First-principles data

K2MnP2S6 in No. 14, (010) slab, outermost layer K, subsurface S, from the bulk band edges by hybrid DFT (HSE06) => E_vac − E_CBM 1.69 eV
BaSr3S4 in P4/mmm, (111) surface, ending in BaS over SrS, from the bulk band edges by hybrid DFT (HSE06) => E_vac − E_CBM 1.73 eV